According to HSE06, a H_i-Ca_Hf pair in monoclinic HfO2 (charge 0, spin 1/2, about C1 symmetry, nucleus: Ca with 1 H at 2.18 Å and 7 O at 2.21 to 2.48 Å, part of the defect, 2.48 Å from the atom with the most spin) (remark: this charge is never the stable one; the isotropic part lacks core polarization) has a smallest principal ⁴³Ca hyperfine interaction constant by absolute value of 0.94 MHz, a ⁴³Ca hyperfine tensor eigenvalue of intermediate absolute value of 0.97 MHz and a largest principal ⁴³Ca hyperfine interaction constant by absolute value of -2.76 MHz.
According to BEEF-vdW on rescaled rev-vdW-DF2 geometries, rhodium replacing one titanium atom 2.8 Å below the C54 TiSi2(131) surface terminated by silicon and titanium (axes a < b < c) (remark: the same calculation in rev-vdW-DF2 missed its lab check on pure metals) has a substitutional formation energy E_form (Rh supplied by solid rhodium, Ti removed to solid titanium) of 0.61 eV and a segregation energy E_seg with respect to the same type of site at a depth of 4.6 Å (negative if this site is favoured) of 0.28 eV.
At the optB88-vdW//rev-vdW-DF2 level, the decomposition of SiH4* to SiH3* + H* over silicon-terminated NiSi2(111) with preadsorbed chlorine (7.8 atoms/nm²) (1.15 nm² cell) (remark: the same calculation in rev-vdW-DF2 missed its lab check on clean surfaces' barriers; the surface itself rearranges; the layer rearranges into a higher form than its reference, and a lower one may exist) shows a barrier height from the adsorbed reactant to the transition state of 1.87 eV, an ETS − E(separately adsorbed products) of 0.77 eV, a transition-state energy relative to the gas-phase reactant of 1.67 eV and a transition-state energy relative to that on the clean surface, both referenced to the gas phase of 1.04 eV.
At the optB88-vdW//rev-vdW-DF2 level, dissociation of adsorbed CH2CH(CH2)NH into CH2CH(CH2)N* and H* on Al-terminated NiAl(100) (remark: the same calculation in rev-vdW-DF2 missed its lab check) shows a barrier height from the adsorbed reactant to the transition state of 1.71 eV.
According to PBEsol ΔSCF on r2SCAN+rVV10 geometries, a C atom (bonded to 2 H, C and Si) of intact adsorbed Si(nPr)(OMe)3 on clean (0001) surface of ruthenium (coverage 0.63 per nm²) (remark: not checked against measurements) has a core-level C 1s binding-energy shift (relative to C bonded to 2 H, C and Si in gaseous Si(nPr)(OMe)3, after adding the adsorbate-free surface's work function) of -0.45 eV.
At the LAK on r2SCAN geometries level, an In atom (bonded to 5 O at 2.10 to 2.26 Å) in amorphous In-Ga-Zn oxide (In:Ga:Zn = 3:1:1) (defect-free, quenched sample 6) (remark: such values missed their lab check, which had only other elements; a learned potential made the glass) shows a C_Q(¹¹⁵In) of 297 MHz.
According to PBEsol on HSE06 geometries, Ge on C's site next to O on C's site in C in Fd-3m (charge +1, spin 1/2, about Cs symmetry, nucleus: O with 2 C at 1.47 Å and 1 Ge at 1.77 Å, part of the defect, 2.09 Å from the atom with the most spin) has a Fermi contact hyperfine coupling a_iso of ¹⁷O of -241 MHz, an A_dip(¹⁷O) (A∥ = A_iso + 2A_dip) of -10.7 MHz, an oxygen-17 quadrupole coupling constant (QCC) of 9.53 MHz and a ∫(ρ↑ − ρ↓) dV over the atom's Voronoi cell of 0.090 electrons.
According to ωB97M-V/C-PCM//B3LYP-D4 with no outer waters, the aqueous equilibrium [Ag(C3H4N2)(H2O)3]⁺ + C3H4N2 ⇌ [Ag(C3H4N2)2]⁺ + 3 H2O (ligand, in any protonation state: pyrazole) (remark: the same calculation in ωB97M-V/SMD missed its lab check) has a log10 K_assoc at T = 25 °C of 4.2.
According to RPA@PBEsol//r2SCAN+rVV10, the reaction H2S(g) → S(surface) + H2(g) on clean p(2×2)-reconstructed Ge(100) surface with asymmetric (buckled) dimers after uptake of 3.1 S atoms/nm² (1.28 nm² cell) (remark: r2SCAN+rVV10 missed its lab check on metals; a rebuilt layer, which a real surface needn't reach) has a mean differential reaction energy over the range from zero to this coverage of -0.90 eV.
At the r²SCAN level, one additional B atom incorporated in an amorphous Ru50Ta50 matrix (in one cell, at the highest saddle of the easiest endless path, with nearby atoms Ru 2.02, Ru 2.09, Ta 2.24, Ta 2.26, Ta 2.28, Ta 2.74, Ta 2.84 Å away, without zero-point energy) (remark: not checked against measurements; a learned potential made the glass) shows a permeation activation energy per atom, referred to the α-rhombohedral B reference state of 0.39 eV and a diffusion energy barrier of 1.71 eV.
According to r2SCAN+rVV10, the reaction SiH3(g) + H* → SiH4(g) (abstraction by a radical) at a surface Si atom that is rebonded to a step on H-terminated Si(001)-(2×1) with rebonded SB steps (4.73 nm² cell) (remark: this method missed its lab check on barriers; a barrierless path may exist; the surface has already gained unpaired spins) has a forward reaction barrier from the adsorbed state of 0.55 eV.
According to r2SCAN+rVV10, one CO molecule on free-standing 1L h-BN with a triangular nonavacancy of six B and three N, its 9 pore-edge atoms each bearing one H (at the transition state for passing through) has a rim widening, average in-plane displacement of the nearest H atoms away from the permeant of 0.07 Å and a rim widening, average in-plane displacement of the nearest N atoms away from the permeant of 0.03 Å.
At the HSE06 level, Re on Ga's site in zinc-blende GaP in F-43m (net spin 0 μB at charge 0 and 1 μB at charge -1) (remark: such values missed their lab check) shows a structural relaxation energy of the q = 0 state from the atomic positions of the q = -1 state of 0.18 eV, an electron–phonon coupling strength (Huang–Rhys factor) in charge state 0, from the geometry of charge state -1 of 9.5, an accepting-mode phonon energy ħΩ for charge state 0, along the 0/-1 configuration coordinate of 17 meV, a structural relaxation energy of the q = -1 state from the atomic positions of the q = 0 state of 0.16 eV, an electron–phonon coupling strength (Huang–Rhys factor) in charge state -1, from the geometry of charge state 0 of 9.0 and an accepting-mode phonon energy ħΩ for charge state -1, along the 0/-1 configuration coordinate of 16 meV.
At the LAK on r2SCAN geometries level, an O atom (bonded to 2 Ga and 1 Zn; 3.92 Å from the defect) at interstitial H (charge +1; as a hydroxyl; nearest metals Zn at 2.4 Å, Zn at 2.5 Å, Ga at 2.6 Å, Zn at 2.7 Å and Ga at 3.0 Å) in amorphous ternary oxide containing gallium and zinc in a mole ratio of 2 to 1 (remark: such values missed their lab check; a learned potential made the glass; includes a lasting rearrangement of the glass) shows a ¹⁷O NMR quadrupolar coupling parameter C_Q of 5.21 MHz.
According to r²SCAN, a Ga atom (bonded to 4 O; 3.44 Å from the defect) at interstitial H (charge -1; as a hydroxyl; nearest metals Zn at 2.6 Å, In at 2.7 Å, Ga at 3.4 Å, Ga at 3.5 Å and Zn at 3.6 Å) in low-density a-InGaZnO4 (ρ = 5.24 g/cm³) (remark: such values missed their lab check; a learned potential made the glass; metals trap two of the electrons, and in HSE06 such forms are almost never as stable as charge +1; includes a lasting rearrangement of the glass; the sign means little, as η is near 1) has a ⁷¹Ga QCC (C_Q) of 17.8 MHz and an electric field gradient asymmetry parameter of 0.97.
At the ωB97M-V//ωB97X-D3(BJ) level, the gas-phase ion-pair formation e⁻ + Ti(SiH3)(NMe2)3 → Ti(SiH3)(NMe2)2⁻ + NMe2⁺ (rearranged) + e⁻ (remark: not checked against measurements) shows a thermodynamic threshold energy at 0 K of 8.34 eV.
At the rev-vdW-DF2 on r2SCAN+rVV10 geometries level, the reaction Ge-O + HCl → Ge-Cl + H-O of one molecule with one Ge-O bond in amorphous GeO2 (at one 1.74 Å bond picked for a low product, with the attacked Ge bonded to 4 O, and the leaving O to 2 Ge at an angle of 136° to the bond) (remark: not checked against measurements; a learned potential made the glass) shows a pre-reaction complex (PRC) formation energy from the free gas molecule and the empty glass host of -0.43 eV.
According to HSE06 on r2SCAN geometries, an O atom (bonded to 4 Zn; 3.37 Å from the defect) at an O vacancy holding two H (charge +2; as one H on metal and a hydroxyl; the missing O was bonded to 1 Ga and 3 Zn; nearest metals Ga at 1.7 Å, Zn at 2.1 Å, Zn at 2.1 Å, Zn at 2.3 Å and Zn at 3.4 Å) in amorphous ternary oxide containing gallium and zinc in a mole ratio of 1 to 5 (remark: such values missed their lab check; a learned potential made the glass; the sign means little, as η is near 1) has a ¹⁷O NMR quadrupolar coupling parameter C_Q of 2.53 MHz.
According to LAK on r2SCAN geometries, an O atom (bonded to 1 In and 2 Ga; 2.83 Å from the defect) at an O vacancy (charge +2; the missing O was bonded to 1 In and 2 Ga; nearest metals In at 2.4 Å, Ga at 2.9 Å, In at 3.3 Å, Ga at 3.4 Å and Ga at 3.5 Å) in amorphous In-Ga oxide (In:Ga = 1:1) (remark: such values missed their lab check; a learned potential made the glass; includes a lasting rearrangement of the glass) has a ¹⁷O NMR quadrupolar coupling parameter C_Q of 5.84 MHz.
According to r2SCAN+rVV10, layered hexagonal (held flat) Al0.67Sc0.33N with Zn on 4.17% of the cation sites and Si on 4.17% of the cation sites (stress-free, one quasi-random Al28Sc16Si2Zn2N48 cell) (remark: not checked against measurements) has an energy difference from the wurtzite phase, E − E_wurtzite of 84.4 meV per formula unit.
At the PBE0-D3(BJ)//ωB97X-D3(BJ) level, the reaction Y(OAc)3(g) + e⁻ → Y(OAc)2(g) + OAc⁻(g) (remark: not checked against measurements) shows a thermodynamic threshold energy at 0 K of 2.86 eV.
According to r2SCAN+rVV10//rev-vdW-DF2, SiH3Cl on the Si-terminated (110) surface of Mo3Si precovered with 5.9 I/nm² (1.35 nm² cell) (remark: the same calculation in rev-vdW-DF2 missed its lab check on clean surfaces) has a ΔE_ads (negative for stable adsorption) of -0.24 eV.
According to r²SCAN, the O_i defect in cubic NZr in Fm-3m (under 1 bar of O2, if no compound forms) (remark: not checked against measurements; beyond the dilute limit, so only a formal value) has a log10 of the equilibrium concentration of dissolved O in atoms per host atom at 100 °C of 5.5, a log10 of the equilibrium concentration of dissolved O in atoms per host atom at 400 °C of 0.8 and a log10 of the equilibrium concentration of dissolved O in atoms per host atom at 800 °C of -1.4.
According to r²SCAN, a freestanding 0.42-nm-diameter nanowire oriented along the [10-10] direction of hexagonal Ti in P63/mmc (4 atoms per repeat) (remark: this method missed its lab check on elements' work functions; magnetic here, unlike the bulk, perhaps spuriously) has a work function of 3.22 eV.